First-principles data

crystal; case; method; remark; result
InGaZnO4 (amorphous); "In atom (bonded to 5 O; to 6 O without the defect; 2.35 Å from the defect) at an O vacancy (charge +2; the missing O was bonded to 2 In and 2 Zn; nearest metals Zn at 2.1 Å, In at 2.3 Å, In at 2.4 Å, Zn at 2.6 Å and Ga at 3.2 Å)"; LAK on r²SCAN geometries; "such values missed their lab check, which had only other elements; a learned potential made the glass"; quadrupole coupling C_Q of ¹¹⁵In 208 MHz
a-In–Ga–Zn–O with cation ratio In:Ga:Zn = 1:3:2; "In atom (bonded to 6 O; 3.54 Å from the defect) at an O vacancy holding one H (charge +1; as H on metal; the missing O was bonded to 1 In and 2 Ga; nearest metals Ga at 1.9 Å, Ga at 1.9 Å, In at 2.7 Å, Zn at 3.4 Å and In at 3.5 Å)"; HSE06 on r²SCAN geometries; "such values missed their lab check, which had only other elements; a learned potential made the glass"; quadrupole coupling C_Q of ¹¹⁵In 99 MHz
non-crystalline In-Ga oxide of metal composition In:Ga = 3:1; "In atom (bonded to 6 O; 3.25 Å from the defect) at interstitial H (charge +1; as a hydroxyl; nearest metals In at 2.5 Å, In at 2.6 Å, In at 2.8 Å, In at 2.9 Å and In at 2.9 Å)"; LAK on r²SCAN geometries; "such values missed their lab check, which had only other elements; a learned potential made the glass"; quadrupole coupling C_Q of ¹¹⁵In 176 MHz
a-In–Ga–Zn–O with cation ratio In:Ga:Zn = 2:1:1; "In atom (neighbours O at 2.05, 2.06, 2.25 and 2.47 Å; H at 1.79 Å; nearest metal In at 3.05 Å; 1.79 Å from the defect) at an O vacancy holding two H (charge 0; as two H on metals; the missing O was bonded to 4 In; nearest metals In at 1.9 Å, In at 2.4 Å, In at 2.6 Å, In at 3.5 Å and In at 3.6 Å)"; r2SCAN meta-GGA; "such values missed their lab check, which had only other elements; a learned potential made the glass; includes a lasting rearrangement of the glass"; "quadrupole coupling C_Q of ¹¹⁵In -316 MHz; field-gradient asymmetry η 0.88"
a-In–Ga–Zn–O with cation ratio In:Ga:Zn = 3:1:1; "In atom (bonded to 5 O; to 6 O without the defect; 3.78 Å from the defect) at an O vacancy holding one H (charge +1; as H on metal; the missing O was bonded to 3 In and 1 Ga; nearest metals Ga at 1.7 Å, In at 2.3 Å, In at 2.6 Å, In at 2.7 Å and In at 3.3 Å)"; LAK on r²SCAN geometries; "such values missed their lab check, which had only other elements; a learned potential made the glass"; quadrupole coupling C_Q of ¹¹⁵In 222 MHz
amorphous In-Ga-Zn oxide (In:Ga:Zn = 2:1:2); "In atom (bonded to 5 O; 4.00 Å from the defect) at an O vacancy holding one H (charge -1; as H on metal; the missing O was bonded to 3 In; nearest metals In at 2.1 Å, In at 2.1 Å, In at 2.2 Å, Ga at 3.3 Å and In at 3.3 Å)"; r2SCAN meta-GGA; "such values missed their lab check, which had only other elements; a learned potential made the glass; metals trap two of the electrons, and in HSE06 such forms are almost never as stable as charge +1"; "quadrupole coupling C_Q of ¹¹⁵In 229 MHz; field-gradient asymmetry η 0.76"
a-In–Ga–Zn–O with cation ratio In:Ga:Zn = 5:1:6; "In atom (bonded to 6 O; to 5 O without the defect; 2.94 Å from the defect) at an O vacancy holding one H (charge +1; as H on metal; the missing O was bonded to 3 In; nearest metals In at 2.1 Å, In at 2.3 Å, In at 2.6 Å, In at 2.9 Å and In at 3.3 Å)"; r2SCAN meta-GGA; "such values missed their lab check, which had only other elements; a learned potential made the glass"; "quadrupole coupling C_Q of ¹¹⁵In -197 MHz; field-gradient asymmetry η 0.35"
amorphous In-Ga-Zn oxide (In:Ga:Zn = 2:2:1); In atom (bonded to 6 O at 2.07 to 2.60 Å), defect-free, quenched sample 3; HSE06 on r²SCAN geometries; "such values missed their lab check, which had only other elements; a learned potential made the glass"; quadrupole coupling C_Q of ¹¹⁵In -172 MHz